Computed values

| crystal | case | functional | remark | result |
|---|---|---|---|---|
| hydroxylated monoclinic ZrO2(-111), with 4.5 bridging OH per nm² | surface Zr atom (bonded to H and 6 O; 1.3 Å below the adsorbate-free surface's top heavy atom) beside the adsorbed product of the step O-Zr(C5H5)(NMe2)2* → O-ZrH(C5H5)(NMe2)* + MeN=CH2 (earlier: ZrCp(NMe2)3 binds at O-H and loses NMe2 as HNMe2), coverage 0.75 per nm² | HSE06 ΔSCF on r²SCAN+rVV10 geometries | its lab check passed, but had no case like this; the product may have lower forms; less sure for a transition metal in a compound | core-level Zr 3d5/2 binding-energy shift (relative to the substrate's own line) 0.03 eV |
| amorphous InGaZnO4 with a surface OH density of 6.9 nm⁻² | Zr atom (in C7H11NZr; bonded to N and 5 C, and to 3 O of the surface) of the adsorbed product of the step O-H* + O-Zr(C5H5)(NMe2)2* → (O)2Zr(C5H5)(NMe2)* + HNMe2 (earlier: ZrCp(NMe2)3 binds at O-H and loses NMe2 as HNMe2), surface coverage 0.86 nm⁻² | r²SCAN ΔSCF on r²SCAN+rVV10 geometries | not checked against measurements; one small patch, and a learned potential made the glass; the surface is metastable, as it has a lower form; the product may have lower forms; less sure for a transition metal in a compound | core-level Zr 3d5/2 binding-energy shift (relative to Zr bonded to 3 N and 5 C in gaseous ZrCp(NMe2)3) 0.80 eV; initial-state part of the Zr 3d5/2 shift (relative to Zr bonded to 3 N and 5 C in gaseous ZrCp(NMe2)3) 1.49 eV; final-state (screening) part of the Zr 3d5/2 shift (relative to Zr bonded to 3 N and 5 C in gaseous ZrCp(NMe2)3) -0.69 eV |
| pristine p(2×2)-reconstructed Ge(100) with buckled dimers | Zr atom (in C9H17N2Zr; bonded to 2 N and 5 C, and to Ge of the surface) of the adsorbed product of the step ZrCp(NMe2)3 → Zr(C5H5)(NMe2)2* + NMe2*, surface coverage 0.78 nm⁻² | HSE06 ΔSCF on r²SCAN+rVV10 geometries | not checked against measurements; the product may have lower forms; less sure, as electrons probably drifted into a level that the hole pulls down; less sure for a transition metal in a compound | core-level Zr 3d5/2 binding-energy shift (relative to Zr bonded to 3 N and 5 C in gaseous ZrCp(NMe2)3) 0.01 eV |